DFT results

## HfZrN2 (space group P4mm)
PW91 results
density of states within about 0.4 eV of the Fermi energy: 0.302 states/eV per atom

## Al3 C4 Zr2 (space group P6₃/mmc), sheared by +3% between the [0001] and [11-20] axes
WC results
density of states within about 0.4 eV of the Fermi energy: 0.113 states/eV per atom

## C1 S1 Ta2 (space group Amm2), (001)-plane biaxial strain: +2.4%
DFT-PBEsol results
remark: doubtful: the average over energy may be far from the value at the Fermi level itself, and can even change the other way
density of states within about 0.4 eV of the Fermi energy: 0.320 states/eV per atom

## Al1 B1 N2 (space group P3m1)
rev-vdW-DF2 results
remark: doubtful
density of states within about 0.4 eV of the Fermi energy: 0.100 states/eV per atom

## Mo1 Nb1 Se8 W2 (space group Pmm2), [001] axis strained by -3.6%, remaining dimensions unchanged
GFN1-xTB (tight binding) results
remark: doubtful: the average over energy may be far from the value at the Fermi level itself, and can even change the other way
density of states within about 0.4 eV of the Fermi energy: 0.319 states/eV per atom

## Ni3 Ru1 Si8 (space group C2/m), at 4.5 GPa
DFT-PBE results
density of states within about 0.4 eV of the Fermi energy: 0.221 states/eV per atom

## TaAl5 (space group R-3c)
DFT-PBEsol results
density of states within about 0.4 eV of the Fermi energy: 0.276 states/eV per atom

## Al1 Cr4 N3 (space group P6₃/mmc)
TPSS results
density of states within about 0.4 eV of the Fermi energy: 0.721 states/eV per atom
spin polarization ratio near the Fermi energy: 49.32 %
maximum spin magnetic moment on a single atom: 2.276 Bohr magnetons

## C6 Ta5 Zr1 (space group P2/m), (001)-plane biaxial strain: -2%
WC results
density of states within about 0.4 eV of the Fermi energy: 0.308 states/eV per atom

## copper thiophosphate (space group Pm)
PBE+D3 results
density of states within about 0.4 eV of the Fermi energy: 0.364 states/eV per atom

## Si8 Ta1 Ti3 (space group Cm), +2.4% [010] uniaxial strain
DFT-PBEsol results
density of states within about 0.4 eV of the Fermi energy: 0.336 states/eV per atom
energy relative to the unstrained structure: 6.605 meV/atom
uniaxial stress σ (positive in tension): 6.159 GPa

## Au1 Mn1 (space group Pm-3m), +1% [001] uniaxial strain
DFT (LDA) results
density of states within about 0.4 eV of the Fermi energy: 0.644 states/eV per atom
maximum spin magnetic moment on a single atom: 3.478 Bohr magnetons
energy relative to the unstrained structure: 0.056 meV/atom
uniaxial stress σ (positive in tension): 0.072 GPa
observed: unstrained Au1 Mn1 (distorted CsCl type, P4/mmm): ordered moment 3.5 μB (for Mn)

## Ca1 Cd1 Pd5 Zn5 (space group P3m1)
WC results
density of states within about 0.4 eV of the Fermi energy: 0.421 states/eV per atom

## ZrMnSn2 (space group Pmm2), spins alternating (100) planes
DFT-PBE results
density of states within about 0.4 eV of the Fermi energy: 0.699 states/eV per atom
maximum spin magnetic moment on a single atom: 4.047 Bohr magnetons
total energy relative to the ferromagnetically initialized calculation: 27.48 meV per Mn atom

## Hf1 O8 Ti1 W2 (space group Cmm2), (001)-plane biaxial strain: +0.75%
revPBE results
density of states within about 0.4 eV of the Fermi energy: 0.438 states/eV per atom
energy relative to the unstrained structure: 1.154 meV/atom
direction-averaged in-plane stress σip (positive for tension): 2.389 GPa

## V10Sn3Si3 (space group P-62m)
DFT-PBE results
density of states within about 0.4 eV of the Fermi energy: 0.843 states/eV per atom